First-principles data

Within r2SCAN, the (010) surface of CdZnSSe (Pmc21) (7.0 Å film) is found to have an electron affinity of 3.77 eV.
Na2BiSbO6 (R3) was studied in MACE-MPA-0+D3(BJ) (machine-learned potential), where its energy of formation equals -1.64 eV per atom.
A neutral W-on-S antisite in a sheet of WS2 (36-atom cell) was studied in HSE06@PBE, where its computed gap between filled and empty levels equals 1.165 eV, its net spin moment of the cell equals 2 μB and its largest spin moment on one atom equals 1.232 μB.
Within PET-MAD-S 1.6 (machine-learned potential), the LiAg3Br4 (010) surface (C2/m) (6.1 Å film) is found to have a surface energy of 0.36 J/m².
Within PBEsol, the CuVOTe (100) surface (P4/nmm) (5.4 Å film) is found to have a mean distance to the nearest neighbour of 2.221 Å, a distance between the film's outermost nuclei of 4.955 Å and a shortest distance between two atoms of 1.915 Å.
An arsenic dopant on a germanium site in ordered Ge0.125Si0.875 (Pm) (1 in 4) was studied in PBE, where its substitution energy equals 0.43 eV.
The (100) surface of Mo3Ag2 (C2/m) (6.8 Å film) was studied in r2SCAN, where its mean distance to the nearest neighbour equals 2.546 Å, its distance between the film's outermost nuclei equals 4.990 Å and its shortest distance between two atoms equals 2.495 Å.
Within PBEsol, vacancy-ordered double perovskite cesium chloroplatinate is found to have a static permittivity of 5.6.